Computed values

* aqueous [WO(C2HO4)(C2O4)2(H2O)]⁻, pentagonal bipyramidal, singlet, ligand bound by 5 carboxyl O, protonated at carboxyl O; ligand, in any protonation state: oxalate: B3LYP-D4/C-PCM with 12 explicit outer waters mean bond length from W to the ligand's carboxyl O 2.077 Å, mean bond length from W to oxo 1.702 Å, mean bond length from W to water 2.059 Å, number of hydrogen bonds donated to the outer waters 3, number of hydrogen bonds accepted from the outer waters 7